Al(C2H5)Cp adsorbed on Al/Rh-terminated RhAl(110) by rev-vdW-DF2 -> shortest Al–Rh bond length between adsorbate and surface 2.51 angstrom, shortest Al_ads–Al_surf distance 2.59 angstrom, shortest C–Rh bond length between adsorbate and surface 2.26 angstrom, shortest C–Al bond length between adsorbate and surface 2.26 angstrom, longest Al-C bond length in the adsorbate 2.29 angstrom, length of the longest C-C bond within the adsorbed species 1.54 angstrom